First-principles data

| Formula | Space group | System | Method | Remark | Result |
|---|---|---|---|---|---|
| Ag2Al2TeS3 | C2 | Al vacancy | r2SCAN with HSE06 band edges | - | number of unpaired electrons in the -3 charge state 0.00 |
| Ca2Pd2In(001) surface | C2/c | terminated by In over Ca and, on the other side, terminated by Ca over 2 Pd | r2SCAN meta-GGA | - | surface energy γ̄ (mean of top and bottom surfaces) 1.05 J/m2; azimuthally averaged mean surface stress (tensile > 0) 1.1 N/m |
| AlB2-type HfB2 | - | dilute O at the B position | r2SCAN meta-GGA | with a chemical potential of -1.6 eV for the replaced atom | solution enthalpy referenced to the pure solute element 0.34 eV |
| BiIn2GaS6(20-1) surface | P21/m | terminated by S over BiS | r2SCAN+rVV10 | - | Δz of surface S (positive away from the slab center) 0.02 Å |
| Li2CaGeO4 | I-42m | Ge on the Li site | r2SCAN with HSE06 band edges | - | zero-phonon line energy E_ZPL for capture of an electron by the defect with charge +2 3.46 eV; relaxation energy E_rel (electron capture, initial charge +2) 1.46 eV; ⟨ħω⟩ (e⁻ capture, initial q = +2) 63 meV; lower-bound Huang-Rhys factor for capture of an electron by the defect with charge +2 23.0; classical electron capture barrier ΔEb (initial charge +2) 0.69 eV; vertical emission energy for radiative electron capture by the +2 state 2.00 eV |
| K2NaTlO3(100) surface | P21/c | terminated by K over Na | r2SCAN meta-GGA | - | surface formation energy 0.36 J/m2 |
| type-II clathrate Ge | Fd-3m | N substitutional, Wyckoff site 8a, (x, y, z) = (0.12, 0.12, 0.12), atomic chemical potentials minimizing the defect formation energy | r2SCAN with HSE06 band edges | - | midgap formation energy 2.52 eV |
| C | Fd-3m | defect pair of a Ge substitutional and interstitial C | HSE06 hybrid DFT | Ge_C–C_i(-2) may not be converged | spin magnetic moment in the -2 charge state 0 μ_B |
| NiGaGe | F-43m | (100) surface, ending in half a plane of Ni over GaGe | r2SCAN meta-GGA | - | surface formation energy 1.49 J/m2 |
| Ho2Ni2Pb | Cmmm | (001) surface, ending in half a plane of Ho over Ni2Pb | r2SCAN meta-GGA | - | vacuum work function 3.22 eV |
| NiRh2Se4(20-1) surface | C2/m | terminated by Se over Rh, Se and Ni | r2SCAN meta-GGA | - | direction-averaged surface stress (tensile positive) 1.3 N/m |
| Sr2RhF7(001) surface | P21/c | terminated by Sr over F, F and F | r2SCAN meta-GGA | - | theoretical surface band gap 2.04 eV |
| Gd0.625Ca0.375TiO3 | Pnma | random alloy | r2SCAN+U | - | atomic volume 11.6 Å³ per atom |
| YBiSe3 | P21/m | N at the Se position, on the 2e position, fractional coordinates 0.98, 0.25, 0.66 | r2SCAN+rVV10 with HSE06 band edges | further charges may be stable | trap level Et − Ev (+/-) 0.08 eV; trap depth Ec − Et (+/-) 1.84 eV |
| In2GeSe4 | C2/m | (110) surface, ending in half a plane of Ge over Se | r2SCAN+rVV10 | - | Δz of surface Ge (positive away from the slab center) -0.22 Å |
| AlN | - | defect pair of Ca at the Al position and Sc at the Al position | HSE06 hybrid DFT | shallow levels aren't counted | max. stable charge state 1 e; lowest stable charge state -1 e |
| BaScO3 | Pm-3m | (100) surface, ending in ScO2 over BaO and, on the other side, ending in BaO over ScO2 | r2SCAN meta-GGA | - | surface energy γ̄ (mean of top and bottom surfaces) 0.92 J/m2; azimuthally averaged mean surface stress (tensile > 0) 1.4 N/m |
| Hg2CdS3(100) surface | Cmc21 | terminated by HgS over CdS, from the bulk band edges | r2SCAN+rVV10 | - | electron affinity χ 4.89 eV |
| La2CoC | Immm | (001) surface, ending in La over CoC | r2SCAN+rVV10 | - | cleavage energy per unit area 75.5 meV Å⁻²; direction-averaged surface stress (tensile positive) 0.4 N/m |
| LaMg11Ag(110) surface | C2/m | terminated by LaMg4 over Mg | r2SCAN meta-GGA | - | vacuum work function 3.50 eV |
| La2GaN3 | C2/c | H in an interstitial position, under the most favorable growth conditions for the defect | r2SCAN with HSE06 band edges | further charges may be stable | midgap formation energy 0.59 eV |
| Cr2TiTe4 | C2/m | (100) surface, ending in half a plane of Ti over Te | r2SCAN+rVV10 | - | vacuum work function 3.09 eV |
| CsTmS2 | R-3m | P on S's site | r2SCAN+rVV10 with HSE06 band edges | - | emission FWHM at 300 K for electron capture in charge state 0 0.40 eV |
| NaPr2IrO6 | P21/c | (001) surface, ending in PrO over PrO, from the bulk band edges | HSE06 hybrid DFT | 4f levels left out | electron affinity χ 2.53 eV |
| CaAu2Ge2 | I4/mmm | (103) surface, ending in Au over Ge | r2SCAN meta-GGA | - | surface formation energy 0.59 J/m2 |
| CrSb(PO4)2 | P21/m | (001) surface, ending in O over P, from the bulk band edges | HSE06 hybrid DFT | - | ionization energy 10.61 eV |
| ErPO4 | I41/amd | Cl on O's site | r2SCAN with HSE06 band edges | - | emission FWHM at 300 K for hole capture in charge state -1 0.91 eV |
| YTa3N6 | P21/m | neutral Ta vacancy, site 2e at 0.48 0.25 0.33, Ta-rich | r2SCAN meta-GGA | - | unrelaxed defect formation energy 13.11 eV |
| SrTa2V2O11 | Cm | (001) surface, ending in half a plane of SrO2 over V and 2 O, from the bulk band edges | HSE06 hybrid DFT | - | electron affinity χ 2.69 eV |
| Ca2Au(100) surface | Pnma | terminated by Ca over 2 Au and, on the other side, terminated by Ca over Ca | r2SCAN meta-GGA | - | surface energy γ̄ (mean of top and bottom surfaces) 0.60 J/m2; azimuthally averaged mean surface stress (tensile > 0) 0.9 N/m |
| CaBiCuSe3 | P21/m | (100) surface, ending in Cu over Se | r2SCAN+rVV10 | - | surface formation energy 0.59 J/m2 |
| Ba5CrN5 | C2/m | (110) surface, ending in N over Ba and Ba | r2SCAN+rVV10 | - | direction-averaged surface stress (tensile positive) 0.3 N/m |